First-principles data

W2C (010)/Ca3PN (110) by r2SCAN+rVV10 with HSE06 band edges (remark: this method failed a lab check: a barrier's change between two metals on one substrate) → electron barrier 0.290 eV, hole barrier 1.33 eV
NbSb2 (10-1)/NdGaO3 (110) by r2SCAN+rVV10 with HSE06 band edges (remark: this method failed a lab check: a barrier's change between two metals on one substrate; 4f levels left out) → electron barrier 2.02 eV, hole barrier 3.65 eV